orthorhombic Mo₄NbTi in Cmm2, no. 35 by SevenNet-l3i5 (machine-learned potential) → formation energy -0.10 eV per atom
tetragonal AlC₂Hf in P4/mmm, no. 123 by r²SCAN-L → formation energy -0.19 eV per atom